r2SCAN+rVV10 run on amorphous Si₀.₆₈Al₀.₁₉Zr₀.₁₃O₁.₉₀₅ (remark: a learned potential made the glass; the cells have voids) finished: average BEC of Al = 2.67 e, average BEC of O = -1.73 e, average BEC of Si = 3.28 e, average BEC of Zr = 4.30 e
r2SCAN+rVV10 run on (Al₂O₃)₀.₆₅(Na₂O)₀.₃₅ glass (remark: a learned potential made the glass) finished: average BEC of Al = 2.47 e, average BEC of Na = 1.06 e, average BEC of O = -1.72 e
r2SCAN+rVV10 run on Ge₈Te₂₇S₆₅ glass (at.%) (remark: a learned potential made the glass) finished: average BEC of Ge = 2.75 e, average BEC of S = -0.78 e, average BEC of Te = 1.03 e
r2SCAN+rVV10 run on amorphous Sb22Ge8S70 (remark: a learned potential made the glass) finished: average BEC of Ge = 2.67 e, average BEC of S = -1.22 e, average BEC of Sb = 2.90 e
r2SCAN+rVV10 run on amorphous Hf41Si32Al27 oxide (remark: a learned potential made the glass) finished: average BEC of Al = 2.91 e, average BEC of Hf = 4.61 e, average BEC of O = -2.01 e, average BEC of Si = 3.41 e
r2SCAN+rVV10 run on In₂O₃–ZnO–SnO₂ glass (29 mol% In₂O₃, 46.5 mol% ZnO, 24.5 mol% SnO₂) (remark: a learned potential made the glass) finished: average BEC of In = 3.26 e, average BEC of O = -2.12 e, average BEC of Sn = 3.95 e, average BEC of Zn = 2.17 e
r2SCAN+rVV10 run on amorphous La59Si30Al11 oxide (remark: a learned potential made the glass) finished: average BEC of Al = 2.70 e, average BEC of La = 4.01 e, average BEC of O = -2.19 e, average BEC of Si = 3.11 e
r2SCAN+rVV10 run on (SnO₂)₀.₈₁(In₂O₃)₀.₁₂₅(Al₂O₃)₀.₀₆₅ glass (remark: a learned potential made the glass) finished: average BEC of Al = 2.95 e, average BEC of In = 3.36 e, average BEC of O = -2.07 e, average BEC of Sn = 4.08 e
r2SCAN+rVV10 run on amorphous Zr81Ti19 oxide (remark: a learned potential made the glass) finished: average BEC of O = -2.61 e, average BEC of Ti = 4.95 e, average BEC of Zr = 5.27 e
r2SCAN+rVV10 run on (HfO₂)₀.₆₅₈(Sc₂O₃)₀.₂₃₅(La₂O₃)₀.₁₀₇ glass (remark: a learned potential made the glass) finished: average BEC of Hf = 4.86 e, average BEC of La = 4.25 e, average BEC of O = -2.51 e, average BEC of Sc = 3.74 e
r2SCAN+rVV10 run on amorphous Nb27Te73 oxide (remark: a learned potential made the glass) finished: average BEC of Nb = 6.50 e, average BEC of O = -2.36 e, average BEC of Te = 4.51 e
r2SCAN+rVV10 run on amorphous Sb21Si18S61 (remark: a learned potential made the glass) finished: average BEC of S = -1.51 e, average BEC of Sb = 2.22 e, average BEC of Si = 2.54 e
r2SCAN+rVV10 run on (In₂O₃)₀.₂₁₉(MgO)₀.₃₈₇(ZnO)₀.₃₂₃(Ga₂O₃)₀.₀₇₁ glass (remark: a learned potential made the glass) finished: average BEC of Ga = 2.82 e, average BEC of In = 3.11 e, average BEC of Mg = 2.03 e, average BEC of O = -2.03 e, average BEC of Zn = 2.06 e
r2SCAN+rVV10 run on (HfO₂)₀.₈₈₉(La₂O₃)₀.₁₁₁ glass (remark: a learned potential made the glass) finished: average BEC of Hf = 4.92 e, average BEC of La = 4.28 e, average BEC of O = -2.52 e
r2SCAN+rVV10 run on amorphous In70Ge24Zr6 oxide (remark: a learned potential made the glass) finished: average BEC of Ge = 3.50 e, average BEC of In = 3.31 e, average BEC of O = -2.09 e, average BEC of Zr = 4.70 e
r2SCAN+rVV10 run on amorphous Sb48Se52 (remark: a learned potential made the glass) finished: average BEC of Sb = 2.50 e, average BEC of Se = -2.31 e